First-principles data

According to rev-vdW-DF2, the elementary step AlCl* → Al* + Cl* on the Al-terminated (100) surface of NiAl has a Al-Cl distance in the transition state (breaking bond) of 3.07 Å, a magnitude of the transition state's imaginary frequency (rigid slab) of 61 cm-1, a net Bader charge on the adsorbate in the transition state of -0.73 e and a zero-point correction to the forward barrier of -0.02 eV.
At the rev-vdW-DF2 level, Al(C$_2$H$_5$)Cl$_2$* → Al(C$_2$H$_5$)Cl* + Cl* on Al/Cu-terminated θ-CuAl$_2$(101) shows a Al-Cl distance in the transition state (breaking bond) of 3.12 Å, a magnitude of the transition state's imaginary frequency (rigid slab) of 60 cm-1, a net Bader charge on the adsorbate in the transition state of -0.34 e and a zero-point correction to the forward barrier of -0.01 eV.